DFT results

| formula | symmetry | case | method | remark | largest spin moment on one atom [μB] |
|---|---|---|---|---|---|
| P2WO8 | P-1 | H_O (site 4 of 6), 1 in 32 | r2SCAN+rVV10 | doubtful: differences from other cells or methods may come from unequal k-meshes, smearings or other settings | 0.206 |
| ZnCr2SnO6 | R3 | - | N12 | - | 2.783 |
| CaVF5 | C2/c | - | PBEsol+U | - | 1.858 |
| Rb2VF2Br4 | I4/mmm | - | LDA+U | - | 1.027 |
| Fe3GaSn2 | P6/mmm | - | HSE06 hybrid DFT | doubtful | 2.831 |
| C3N | Cmmm | neutral v_C (site 1 of 2), 32-atom cell | r2SCAN+D3(BJ) | doubtful: differences from other cells or methods may come from unequal k-meshes, smearings or other settings | 0.423 |
| CeCoSb2 | P4/nmm | (100) surface, 4.3 Å film | GGA-PBEsol | - | 0.000 |
| PuBr3 | Cmcm | - | r2SCAN-L | - | 5.033 |